First-principles data

At the r²SCAN level, orthorhombic Y2Fe3Si4 (No. 63) shows a volume per atom of 16 Å³ per atom.
At the r²SCAN level, YSiO2N (Pnma) shows a rigidity modulus of 142 GPa and a Young's modulus of 357 GPa.
At the r²SCAN level, orthorhombic LuNbO3 (No. 46) shows a mass density of 8.61 g cm⁻³, a formation energy ΔE_cp relative to the most competing phases of -44 meV per atom and a cohesive energy E_c of 7.15 eV/atom.
According to r²SCAN, Ca2ZrO3 (I4/mmm) has a calculated VBM–CBM gap of 0.0 eV.
According to r²SCAN+rVV10, rhombohedral ordered Mg0.5Cd0.5Te0.5Se0.5 (No. 160) has a compression modulus of 45 GPa.
At the r²SCAN+U level, monoclinic Ni2In2O5 (No. 13) shows a mass density of 7.01 g cm⁻³ and a formation energy ΔE_cp relative to the most competing phases of 68 meV per atom.
At the r²SCAN level, orthorhombic ScW4B (No. 59) shows a volume per atom of 15 Å³ per atom.
At the r²SCAN level, monoclinic ordered FeGa1.5Al2.5 (No. 8) shows a formation energy from the elements of -0.1 eV/atom.
At the r²SCAN+rVV10 level, orthorhombic SnIrS4 (No. 62) shows a magnetization M of 0.0 μ_B/atom.
At the r²SCAN level, monoclinic SrZnSn5 (No. 9) shows a mass density of 5.51 g cm⁻³, a formation energy ΔE_cp relative to the most competing phases of 73 meV per atom and a cohesive energy E_c of 2.99 eV/atom.
At the r²SCAN+U+rVV10 level, hexagonal NiSc2SbO6 (No. 176) shows a volume per atom of 12 Å³ per atom.
At the r²SCAN level, orthorhombic Ca2OSe (No. 59) shows a mass density of 3.55 g cm⁻³, a formation energy ΔE_cp relative to the most competing phases of 53 meV per atom and a cohesive energy E_c of 5.10 eV/atom.
According to r²SCAN, hexagonal Fe7B3 (No. 186) has a volume per atom of 10 Å³ per atom.
At the r²SCAN level, orthorhombic SrCaMoTe4 (No. 62) shows a formation energy from the elements of -1.0 eV/atom.
At the r²SCAN level, orthorhombic U4Co3Ni (No. 25) shows a volume per atom of 17 Å³ per atom.
At the r²SCAN+U level, monoclinic Cu2NiCl6 (100) (No. 12) shows a surface energy σ of 0.1 J/m².
According to r²SCAN+U+rVV10, triclinic ferric selenite (No. 1) has a mass density of 4.13 g cm⁻³.
According to r²SCAN+rVV10, triclinic Ti2WO7 (No. 1) (spin-unpolarized) has a calculated lowest direct bandgap of 1.07 eV.
At the r²SCAN+rVV10 level, orthorhombic BiPaCl8 (001) (No. 62) shows a surface energy σ of 0.1 J/m².
According to the RPA on formation and cohesion (on r²SCAN's orbitals), tetragonal Ti2FeIr (No. 123) (remark: from hcp Ti) has a RPA-calculated E_form of -0.61 eV/atom.
At the r²SCAN level, cubic cesium auride (110) (No. 225) shows a surface energy σ of 0.2 J/m².
At the r²SCAN level, CoPdBe (I4mm) shows a compression modulus of 178 GPa.
At the r²SCAN level, tetragonal Mn4AlSnGe (No. 129) shows a magnetization M of 0.0 μ_B/atom.
At the r²SCAN+rVV10 level, triclinic Ta2NO7 (No. 2) shows a volume per atom of 12 Å³ per atom.